First-principles data

- low-quartz SiO2 (0001) surface covered with geminal silanols at 9.7 OH groups per nm², etch step (*O)SiCl3 + HCl(g) → *OH + SiCl4(g) (HCl breaking the last Si-O back bond; once the site has reacted with 1 HCl), 1.44 nm² supercell: r2SCAN+rVV10 Si-Cl distance at the transition state (a bond that the reaction forms) 2.38 Å, O-H distance at the transition state (a bond that the reaction forms) 1.32 Å, scissile Cl–H bond length in the transition structure 1.46 angstrom, scissile Si–O bond length in the transition structure 1.75 angstrom, lower bound on the wavenumber of the unstable (imaginary) mode at the TS 766 1/cm
- (2×1) Si(100) with one hydrogen atom chemisorbed on each atom of the surface dimers, etch step (*Si)2(*SiH)Si• + CH3Cl(g) → (*Si)2(*SiH)SiCl + CH3(g) (the dangling bond taking Cl from CH3Cl), 1.18 nm² supercell: r2SCAN+rVV10 Si-Cl distance at the transition state (a bond that the reaction forms) 2.44 Å, scissile Cl–C bond length in the transition structure 2.02 angstrom, lower bound on the wavenumber of the unstable (imaginary) mode at the TS 339 1/cm